First-principles data

Sc5Si6 [Cmmm, #65] was studied in r²SCAN, where its calculated density equals 3.34 g/cm^3, its energy above the convex hull of competing phases equals 29 meV per atom, its cohesion energy equals 5.14 eV/atom and its N(EF) equals 0.37 per eV per atom. Within r²SCAN, AsCu3Te4 [P-43m, #215] is found to have a calculated density of 6.07 g/cm^3, an energy above the convex hull of competing phases of 15 meV per atom, a cohesion energy of 3.01 eV/atom and a N(EF) of 0.39 per eV per atom. In experiments on SeZn (P63mc), the density is 5.266 g/cm³ (wurtzite). In experiments on SeZn (F-43m), the cohesive energy is 2.58 eV per atom (printed per chemical bond, four bonds per atom pair). Within r²SCAN, 2H-SeZn is found to have a calculated density of 5.27 g/cm^3, an energy above the convex hull of competing phases of -523 meV per atom and a cohesion energy of 2.85 eV/atom. FeZn [Pm-3m] (no spin) was studied in r²SCAN, where its calculated density equals 8.73 g/cm^3, its cohesion energy equals 2.42 eV/atom and its N(EF) equals 3.086 per eV per atom. In experiments on Ti (P63/mmc), the cohesive energy is 4.87 eV per atom (heat of atomization). In experiments on Ti (hcp, P63/mmc), the density is 4.507 g/cm³ (293 K). Ti [Fm-3m, #225] was studied in r²SCAN, where its calculated density equals 4.55 g/cm^3, its energy above the convex hull of competing phases equals 92 meV per atom, its cohesion energy equals 4.60 eV/atom and its N(EF) equals 1.43 per eV per atom. NiIrSi [Pnma] was studied in r²SCAN, where its calculated density equals 12.81 g/cm^3, its energy above the convex hull of competing phases equals 31 meV per atom, its cohesion energy equals 6.01 eV/atom and its N(EF) equals 0.60 per eV per atom. Ca8HfMn8O32Si7 [Cm, #8] was studied in HSE06, where its calculated density equals 3.75 g/cm^3 and its energy above the convex hull of competing phases equals 30 meV per atom. Within r²SCAN, Sc3Ir2Ge3 [Cmcm] is found to have a calculated density of 8.63 g/cm^3, an energy above the convex hull of competing phases of 36 meV per atom, a cohesion energy of 5.71 eV/atom and a N(EF) of 0.36 per eV per atom. In the lab, InNZr2 (P63/mmc) shows a density of 7.53 g/cm³ (hexagonal, X-ray density). MAX-phase InNZr2 was studied in PBEsol, where its calculated density equals 7.58 g/cm^3, its energy above the convex hull of competing phases equals -32 meV per atom and its N(EF) equals 0.40 per eV per atom. AgAsO3 [P-1, #2] was studied in r²SCAN, where its calculated density equals 5.25 g/cm^3, its energy above the convex hull of competing phases equals 52 meV per atom and its cohesion energy equals 3.76 eV/atom. Experiment gives CdV2O6 (C2/m) a density of 4280 kg/m³. Within r2SCAN+rVV10, CdV2O6 [Pbcn] is found to have a calculated density of 5.24 g/cm^3, an energy above the convex hull of competing phases of 12 meV per atom and a cohesion energy of 5.47 eV/atom. Ti2NbAl [Cmcm] was studied in r²SCAN, where its calculated density equals 5.34 g/cm^3, its energy above the convex hull of competing phases equals -11 meV per atom, its cohesion energy equals 5.14 eV/atom and its N(EF) equals 0.71 per eV per atom. CuNb6Pt [Pm-3, #200] was studied in PBEsol, where its calculated density equals 10.22 g/cm^3, its energy above the convex hull of competing phases equals 37 meV per atom and its N(EF) equals 1.22 per eV per atom. Ca2Cu4GaSi3 [P4mm, #99] was studied in r²SCAN, where its calculated density equals 4.94 g/cm^3, its energy above the convex hull of competing phases equals 11 meV per atom, its cohesion energy equals 4.06 eV/atom and its N(EF) equals 0.36 per eV per atom. Within r²SCAN, Dy2InRh2 [Immm, #71] is found to have a calculated density of 10.21 g/cm^3, an energy above the convex hull of competing phases of 20 meV per atom and a N(EF) of 0.55 per eV per atom. P2Sr [P21/c, #14] was studied in r²SCAN, where its calculated density equals 3.38 g/cm^3, its energy above the convex hull of competing phases equals -1 meV per atom and its cohesion energy equals 3.81 eV/atom. Within r²SCAN, Ni4Pd [Immm] is found to have a calculated density of 9.84 g/cm^3, an energy above the convex hull of competing phases of 42 meV per atom, a cohesion energy of 4.51 eV/atom and a N(EF) of 1.20 per eV per atom. Within r2SCAN+rVV10, ordered Hg0.6Cd0.4 [Fdd2, #43] is found to have a calculated density of 11.46 g/cm^3, an energy above the convex hull of competing phases of 22 meV per atom, a cohesion energy of 0.96 eV/atom and a N(EF) of 0.32 per eV per atom. SSc2 [P4/nmm, #129] was studied in PBEsol, where its calculated density equals 3.38 g/cm^3, its energy above the convex hull of competing phases equals 34 meV per atom and its N(EF) equals 0.84 per eV per atom. BaCaGe [Pnma] was studied in r²SCAN, where its calculated density equals 4.15 g/cm^3, its energy above the convex hull of competing phases equals -36 meV per atom and its cohesion energy equals 3.38 eV/atom. Experimentally, DyAl3 (phase not stated) has a density of 5.267 g/cm³ (X-ray density). beta-DyAl3 [R-3m] was studied in PBEsol, where its calculated density equals 5.39 g/cm^3, its energy above the convex hull of competing phases equals -32 meV per atom and its N(EF) equals 0.29 per eV per atom. CaMg28CoCr2O32 [Fmm2] was studied in HSE06, where its calculated density equals 3.81 g/cm^3 and its energy above the convex hull of competing phases equals 60 meV per atom. Within r2SCAN+rVV10, CdHg2STe2 [Cmc21, #36] is found to have a calculated density of 7.10 g/cm^3, an energy above the convex hull of competing phases of 56 meV per atom and a cohesion energy of 2.13 eV/atom. Ba8O24Ti7Zr [I4mm, #107] was studied in r²SCAN, where its calculated density equals 6.01 g/cm^3, its energy above the convex hull of competing phases equals 5 meV per atom and its cohesion energy equals 6.50 eV/atom.